First-principles data

low-density a-InGaZnO4 (ρ = 4.75 g/cm³), Ga atom (bonded to 4 O; 2.59 Å from the defect) at interstitial H (charge -1; as a hydroxyl; nearest metals Zn at 2.4 Å, Zn at 2.4 Å, Zn at 2.5 Å, Zn at 2.5 Å and Ga at 2.6 Å) / r²SCAN (remark: such values missed their lab check; a learned potential made the glass; it may ionize in a larger cell; metals trap two of the electrons, and in HSE06 such forms are almost never as stable as charge +1; the sign means little, as η is near 1) / nuclear quadrupole coupling constant C_Q of ⁷¹Ga: -10.0 MHz / quadrupolar asymmetry parameter η_Q: 0.94